Computed values

We ran r2SCAN on neutral interstitial H in MoNiB2 in P21/m, No. 11 (32-atom supercell) and found that its electronic density of states near the Fermi level (within about 0.4 eV) is 0.266 states/eV per atom. When Ba replacing Sr in SrPt3P in C2/m, No. 12 (1/6 substitution) is calculated with PBEsol, the electronic density of states near the Fermi level (within about 0.4 eV) is 0.378 states/eV per atom.